Simulation summary

| Crystal | System | Functional | Remark | Energy change on reactive adsorption of the gas-phase molecule (negative if exothermic) [eV] |
|---|---|---|---|---|
| hexafluoroacetylacetone (enol) adsorbed on amorphous SiO2 with 4.1 Si-CH3 per nm² | coverage 0.69 per nm², reacted: C6H5O2F6 (with CH3 from the surface, on Si) | RPBE-D3//r²SCAN+rVV10 | not checked against measurements; one small patch, and a learned potential made the glass; other products may be lower | -1.05 |